Q: What does GGA-PBE give for the ordered Ga<sub>0.4</sub>Al<sub>0.6</sub>As(1 0 0) surface (#44) (thickness t = 4.1 Å)?
A: The surface formation energy is 0.5 J m-2.